Calculated properties

HSE06 on r2SCAN geometries gives a Zn atom (bonded to 4 O at 1.95 to 1.99 Å) in amorphous InGaZnO_x (In/Ga/Zn molar ratio 1/1/4) (pristine structure from quench run 5) (remark: such values missed their lab check; a learned potential made the glass) a C_Q (e²qQ/h) of ⁶⁷Zn of 17.4 MHz. DFT (r2SCAN) predicts that a Zn atom (bonded to 4 O; 3.93 Å from the defect) at interstitial H (charge +1; as a hydroxyl; nearest metals Zn at 2.4 Å, Zn at 2.5 Å, Zn at 2.6 Å, Zn at 2.8 Å and Zn at 2.8 Å) in amorphous Ga-Zn oxide (Ga:Zn = 1:5) (remark: such values missed their lab check; a learned potential made the glass) has a C_Q (e²qQ/h) of ⁶⁷Zn of 22.7 MHz and a quadrupole asymmetry parameter η of 0.27. DFT (r2SCAN) predicts that a Zn atom (bonded to 4 O at 1.97 to 2.03 Å) in amorphous In-Ga-Zn oxide (In:Ga:Zn = 5:1:6) (defect-free, quenched sample 6) (remark: such values missed their lab check; a learned potential made the glass) has a C_Q (e²qQ/h) of ⁶⁷Zn of -8.2 MHz and a quadrupole asymmetry parameter η of 0.20. LAK on r2SCAN geometries gives a Zn atom (bonded to 4 O; 3.43 Å from the defect) at interstitial H (charge -1; as H on metal; nearest metals Zn at 1.7 Å, In at 1.9 Å, Zn at 2.9 Å, Zn at 3.3 Å and Zn at 3.4 Å) in a-InZnO (In:Zn = 1:1) (remark: such values missed their lab check; a learned potential made the glass; usually not the lowest form at this charge; includes a lasting rearrangement of the glass) a C_Q (e²qQ/h) of ⁶⁷Zn of -26.9 MHz. LAK on r2SCAN geometries gives a Zn atom (bonded to 4 O; 3.40 Å from the defect) at interstitial H (charge -1; as a hydroxyl; nearest metals Zn at 2.5 Å, Zn at 2.6 Å, In at 2.7 Å, In at 2.8 Å and In at 3.1 Å) in amorphous InGaZnO_x (In/Ga/Zn molar ratio 1/3/6) (remark: such values missed their lab check; a learned potential made the glass; metals trap two of the electrons, and in HSE06 such forms are almost never as stable as charge +1) a C_Q (e²qQ/h) of ⁶⁷Zn of -17.1 MHz. DFT (r2SCAN) predicts that a Zn atom (bonded to 4 O; 3.38 Å from the defect) at interstitial H (charge -1; as a hydroxyl; nearest metals Zn at 2.3 Å, Zn at 2.5 Å, In at 2.6 Å, In at 2.6 Å and In at 2.8 Å) in a-InZnO (In:Zn = 1:2) (remark: such values missed their lab check; a learned potential made the glass; it may ionize in a larger cell; metals trap two of the electrons, and in HSE06 such forms are almost never as stable as charge +1; includes a lasting rearrangement of the glass) has a C_Q (e²qQ/h) of ⁶⁷Zn of -8.9 MHz and a quadrupole asymmetry parameter η of 0.61. DFT (r2SCAN) gives a Zn atom (bonded to 4 O; 3.56 Å from the defect) at an O vacancy holding one H (charge +1; as H on metal; the missing O was bonded to 2 In and 2 Zn; nearest metals Zn at 2.0 Å, In at 2.3 Å, In at 2.3 Å, Zn at 3.0 Å and Zn at 3.1 Å) in amorphous InGaZnO_x (In/Ga/Zn molar ratio 2/1/3) (remark: such values missed their lab check; a learned potential made the glass) a C_Q (e²qQ/h) of ⁶⁷Zn of -25.4 MHz and a quadrupole asymmetry parameter η of 0.53. LAK on r2SCAN geometries gives a Zn atom (bonded to 4 O; 3.54 Å from the defect) at interstitial H (charge -1; as a hydroxyl; nearest metals Zn at 2.4 Å, Zn at 2.5 Å, In at 2.7 Å, In at 2.9 Å and In at 3.0 Å) in amorphous InGaZnO_x (In/Ga/Zn molar ratio 2/1/2) (remark: such values missed their lab check; a learned potential made the glass; it may ionize in a larger cell; metals trap two of the electrons, and in HSE06 such forms are almost never as stable as charge +1; includes a lasting rearrangement of the glass) a C_Q (e²qQ/h) of ⁶⁷Zn of 22.0 MHz. LAK on r2SCAN geometries predicts that a Zn atom (bonded to 3 O and 1 H; to 3 O without the defect; 1.66 Å from the defect) at an O vacancy with one H 3.0 Å away (charge -1; as H on metal; the missing O was bonded to 1 In and 3 Zn; the metals nearest to the vacant site are Zn at 1.4 Å, Zn at 1.5 Å, In at 2.1 Å, Zn at 2.5 Å and Zn at 3.2 Å) in a-InZnO (In:Zn = 1:3) (remark: such values missed their lab check; a learned potential made the glass; it may ionize in a larger cell; metals trap two of the electrons, and in HSE06 such forms are almost never as stable as charge +1) has a C_Q (e²qQ/h) of ⁶⁷Zn of 45.8 MHz. DFT (r2SCAN) gives a Zn atom (bonded to 4 O; to 5 O without the defect; 2.27 Å from the defect) at an O vacancy (charge +2; the missing O was bonded to 2 In, 1 Ga and 1 Zn; nearest metals Zn at 2.3 Å, In at 2.5 Å, In at 2.7 Å, Ga at 2.9 Å and In at 3.1 Å) in amorphous InGaZnO_x (In/Ga/Zn molar ratio 3/1/1) (remark: such values missed their lab check; a learned potential made the glass) a C_Q (e²qQ/h) of ⁶⁷Zn of 18.6 MHz and a quadrupole asymmetry parameter η of 0.73. DFT (r2SCAN) predicts that a Zn atom (bonded to 5 O at 2.00 to 2.13 Å) in amorphous InGaZnO_x (In/Ga/Zn molar ratio 4/1/1) (pristine structure from quench run 7) (remark: such values missed their lab check; a learned potential made the glass) has a C_Q (e²qQ/h) of ⁶⁷Zn of -11.0 MHz and a quadrupole asymmetry parameter η of 0.85. DFT (r2SCAN) gives a Zn atom (bonded to 4 O and 1 H; to 4 O without the defect; 1.73 Å from the defect) at an O vacancy with one H 2.2 Å away (charge -1; as H on metal; the missing O was bonded to 2 Ga and 2 Zn; the metals nearest to the vacant site are Ga at 1.4 Å, Ga at 1.6 Å, Zn at 2.1 Å, Zn at 2.6 Å and Zn at 2.7 Å) in a-GaZnO (Ga:Zn = 1:1) (remark: such values missed their lab check; a learned potential made the glass; metals trap two of the electrons; the sign means little, as η is near 1) a C_Q (e²qQ/h) of ⁶⁷Zn of -13.4 MHz and a quadrupole asymmetry parameter η of 0.95. DFT (r2SCAN) gives a Zn atom (bonded to 3 O and 1 H; to 4 O without the defect; 1.70 Å from the defect) at an O vacancy holding one H (charge -1; as H on metal; the missing O was bonded to 4 Zn; nearest metals Zn at 1.7 Å, Zn at 2.0 Å, Zn at 2.3 Å, Zn at 2.7 Å and Zn at 3.3 Å) in a-GaZnO (Ga:Zn = 1:2) (remark: such values missed their lab check; a learned potential made the glass; it may ionize in a larger cell; metals trap two of the electrons, and in HSE06 such forms are almost never as stable as charge +1; includes a lasting rearrangement of the glass) a C_Q (e²qQ/h) of ⁶⁷Zn of 21.5 MHz and a quadrupole asymmetry parameter η of 0.19. DFT (r2SCAN) predicts that a Zn atom (bonded to 5 O at 1.95 to 2.26 Å) in amorphous In-Ga-Zn oxide (In:Ga:Zn = 1:3:2) (defect-free, quenched sample 6) (remark: such values missed their lab check; a learned potential made the glass) has a C_Q (e²qQ/h) of ⁶⁷Zn of 20.6 MHz and a quadrupole asymmetry parameter η of 0.56. HSE06 on r2SCAN geometries predicts that a Zn atom (bonded to 4 O; 2.49 Å from the defect) at an O vacancy holding two H (charge 0; as two H on metals; the missing O was bonded to 1 In, 1 Ga and 2 Zn; nearest metals In at 2.1 Å, Zn at 2.1 Å, Zn at 2.1 Å, Ga at 2.5 Å and Zn at 3.4 Å) in amorphous InGaZnO_x (In/Ga/Zn molar ratio 1/1/2) (remark: such values missed their lab check; a learned potential made the glass) has a C_Q (e²qQ/h) of ⁶⁷Zn of -17.1 MHz. DFT (r2SCAN) gives a Zn atom (bonded to 5 O; 3.99 Å from the defect) at interstitial H (charge +1; as a hydroxyl; nearest metals Ga at 2.5 Å, Ga at 2.5 Å, Zn at 2.9 Å, In at 3.0 Å and In at 4.0 Å) in amorphous InGaZnO_x (In/Ga/Zn molar ratio 1/2/1) (remark: such values missed their lab check; a learned potential made the glass; includes a lasting rearrangement of the glass) a C_Q (e²qQ/h) of ⁶⁷Zn of 15.0 MHz and a quadrupole asymmetry parameter η of 0.56. DFT (r2SCAN) predicts that a Zn atom (bonded to 4 O; 2.60 Å from the defect) at interstitial H (charge -1; as a hydroxyl; nearest metals Zn at 2.5 Å, Zn at 2.6 Å, Zn at 2.6 Å, In at 2.7 Å and In at 2.8 Å) in a-InZnO (In:Zn = 2:1) (remark: such values missed their lab check; a learned potential made the glass; it may ionize in a larger cell; metals trap two of the electrons, and in HSE06 such forms are almost never as stable as charge +1) has a C_Q (e²qQ/h) of ⁶⁷Zn of 19.4 MHz and a quadrupole asymmetry parameter η of 0.52. DFT (r2SCAN) predicts that a Zn atom (bonded to 4 O at 1.93 to 2.03 Å) in a-GaZnO (Ga:Zn = 2:1) (pristine structure from quench run 4) (remark: such values missed their lab check; a learned potential made the glass) has a C_Q (e²qQ/h) of ⁶⁷Zn of -14.6 MHz and a quadrupole asymmetry parameter η of 0.82. DFT (r2SCAN) gives a Zn atom (bonded to 4 O; 3.96 Å from the defect) at an O vacancy with one H 2.2 Å away (charge -1; as H on metal; the missing O was bonded to 1 Ga and 2 Zn; the metals nearest to the vacant site are Zn at 1.6 Å, Ga at 1.7 Å, Zn at 1.7 Å, Zn at 2.7 Å and Zn at 3.3 Å) in amorphous InGaZnO4 (remark: such values missed their lab check; a learned potential made the glass; it may ionize in a larger cell; metals trap two of the electrons, and in HSE06 such forms are almost never as stable as charge +1) a C_Q (e²qQ/h) of ⁶⁷Zn of 29.2 MHz and a quadrupole asymmetry parameter η of 0.31. DFT (r2SCAN) predicts that a Zn atom (bonded to 5 O; to 4 O without the defect; 2.69 Å from the defect) at interstitial H (charge -1; as a hydroxyl; nearest metals Zn at 2.4 Å, Ga at 2.5 Å, In at 2.6 Å, Zn at 2.7 Å and Zn at 2.7 Å) in amorphous InGaZnO_x (In/Ga/Zn molar ratio 1/4/1) (remark: such values missed their lab check; a learned potential made the glass; it may ionize in a larger cell; metals trap two of the electrons, and in HSE06 such forms are almost never as stable as charge +1) has a C_Q (e²qQ/h) of ⁶⁷Zn of -8.5 MHz and a quadrupole asymmetry parameter η of 0.75. HSE06 on r2SCAN geometries gives a Zn atom (bonded to 4 O; 2.97 Å from the defect) at interstitial H (charge +1; as a hydroxyl; nearest metals Zn at 2.3 Å, Zn at 2.4 Å, Zn at 2.8 Å, Zn at 2.8 Å and Zn at 2.8 Å) in a-InZnO (In:Zn = 1:5) (remark: such values missed their lab check; a learned potential made the glass) a C_Q (e²qQ/h) of ⁶⁷Zn of 12.6 MHz. LAK on r2SCAN geometries predicts that a Zn atom (bonded to 4 O; 3.66 Å from the defect) at interstitial H (charge +1; as a hydroxyl; nearest metals In at 2.6 Å, Ga at 2.7 Å, In at 2.7 Å, In at 3.3 Å and In at 3.4 Å) in amorphous InGaZnO_x (In/Ga/Zn molar ratio 10/1/1) (remark: such values missed their lab check; a learned potential made the glass; includes a lasting rearrangement of the glass) has a C_Q (e²qQ/h) of ⁶⁷Zn of 19.1 MHz.